Computed values

Calculations on CrPHS in R3m with r2SCAN+rVV10 yield an unsigned quadrupole coupling constant (QCC) of S of 6.98 MHz and a highest nuclear quadrupole resonance frequency of sulfur of 3.49 MHz.